Q: What does r²SCAN give for tetragonal (P42/nmc) ZrO2 co-doped with Y on 12.5% and Ge on 6.25% of the cation sites, with compensating vacancies on 3.12% of the O sites (fully relaxed, single Zr26Y4Ge2O62 SQS) (remark: not checked against measurements; the tetragonal cell is distorted, and is tetragonal only on average)?
A: The shortest edge of the pseudocubic cell is 5.118 Å, the middle edge of the pseudocubic cell is 5.144 Å and the longest edge of the pseudocubic cell is 5.168 Å.

Task: estimate the r2SCAN+rVV10 result for the antipolar Pbca phase of ZrO2 with Gd and Ta substituted on 3.12% and 3.12% of the cation sites, respectively (fully relaxed, single Zr30GdTaO64 SQS) (remark: not checked against measurements).
Answer: shortest edge of the pseudocubic cell 5.038 Å, middle edge of the pseudocubic cell 5.089 Å and longest edge of the pseudocubic cell 5.264 Å

Q: What does r²SCAN give for scandium and niobium co-doped tetragonal-phase HfO2 (P42/nmc), at 3.12% and 3.12% of cation sites, respectively (fully relaxed, single Hf30ScNbO64 SQS) (remark: not checked against measurements; the tetragonal cell has distorted in this method)?
A: The shortest edge of the pseudocubic cell is 5.062 Å, the middle edge of the pseudocubic cell is 5.085 Å and the longest edge of the pseudocubic cell is 5.228 Å.

Q: What does PBEsol give for tetragonal (P42/nmc) Hf0.5Zr0.5O2 with Te on 12.5% of the cation sites (stress-free, one quasi-random Hf14Zr14Te4O64 cell) (remark: not checked against measurements; the tetragonal cell is distorted, and is tetragonal only on average)?
A: The shortest edge of the pseudocubic cell is 5.111 Å, the middle edge of the pseudocubic cell is 5.124 Å and the longest edge of the pseudocubic cell is 5.214 Å.